First-principles data

Formula; Space group; Functional; Result
LaSc₂Ag intermetallic; P4/mmm, no. 123; r2SCAN; "interband contribution to ε_2 at 0.5 eV 46; interband contribution to ε_2 at 0.75 eV 43; interband contribution to ε_2 at 1 eV 37; interband contribution to ε_2 at 1.25 eV 31; interband contribution to ε_2 at 1.5 eV 26; interband contribution to ε_2 at 2 eV 20"
TaRu₃ intermetallic; Pm-3m, no. 221; r2SCAN; "interband contribution to ε_2 at 0.5 eV 105; interband contribution to ε_2 at 0.75 eV 52; interband contribution to ε_2 at 1 eV 51; interband contribution to ε_2 at 1.25 eV 33; interband contribution to ε_2 at 1.5 eV 22; interband contribution to ε_2 at 2 eV 21"
HfRhSn intermetallic; P-62c, no. 190; r2SCAN; "interband contribution to ε_2 at 0.5 eV 26; interband contribution to ε_2 at 0.75 eV 14; interband contribution to ε_2 at 1 eV 20; interband contribution to ε_2 at 1.25 eV 26; interband contribution to ε_2 at 1.5 eV 21; interband contribution to ε_2 at 2 eV 22"
Sr2PdPt4Si3; P-4m2; r2SCAN; "interband contribution to ε_2 at 0.5 eV 81; interband contribution to ε_2 at 0.75 eV 37; interband contribution to ε_2 at 1 eV 26; interband contribution to ε_2 at 1.25 eV 23; interband contribution to ε_2 at 1.5 eV 19; interband contribution to ε_2 at 2 eV 13"
Sr₂CuAu₃Zn₄ intermetallic; P-4m2, no. 115; r2SCAN; "interband contribution to ε_2 at 0.5 eV 55; interband contribution to ε_2 at 0.75 eV 44; interband contribution to ε_2 at 1 eV 33; interband contribution to ε_2 at 1.25 eV 28; interband contribution to ε_2 at 1.5 eV 25; interband contribution to ε_2 at 2 eV 14"
ScHf₂Pd₂ intermetallic; P4/mbm, no. 127; r2SCAN; "interband contribution to ε_2 at 3 eV 7.7; interband contribution to ε_2 at 5 eV 9.7"
ScZr3N; Pm-3m; r2SCAN; "interband contribution to ε_2 at 0.5 eV 69; interband contribution to ε_2 at 0.75 eV 46; interband contribution to ε_2 at 1 eV 28; interband contribution to ε_2 at 1.25 eV 21; interband contribution to ε_2 at 1.5 eV 22; interband contribution to ε_2 at 2 eV 15"
ScNiZn intermetallic; Pnma, no. 62; r2SCAN; "interband contribution to ε_2 at 3 eV 12; interband contribution to ε_2 at 5 eV 5.9"
Sc3Co2Si7; Cmmm; r2SCAN; "interband contribution to ε_2 at 3 eV 17; interband contribution to ε_2 at 5 eV 11"
Ti₆Ni₁₆Ge₇ (titanium nickel germanide); Fm-3m, no. 225; r2SCAN; "interband contribution to ε_2 at 0.5 eV 108; interband contribution to ε_2 at 0.75 eV 68; interband contribution to ε_2 at 1 eV 34; interband contribution to ε_2 at 1.25 eV 28; interband contribution to ε_2 at 1.5 eV 29; interband contribution to ε_2 at 2 eV 22"
Ba₂Pt₅P (barium platinum phosphide); I4mm, no. 107; r2SCAN; "interband contribution to ε_2 at 3 eV 12; interband contribution to ε_2 at 5 eV 6.8"
Mg₂RuRhAs₂ (magnesium ruthenium rhodium arsenide); Ibam, no. 72; r2SCAN; "interband contribution to ε_2 at 0.5 eV 39; interband contribution to ε_2 at 0.75 eV 25; interband contribution to ε_2 at 1 eV 21; interband contribution to ε_2 at 1.25 eV 18; interband contribution to ε_2 at 1.5 eV 13; interband contribution to ε_2 at 2 eV 11"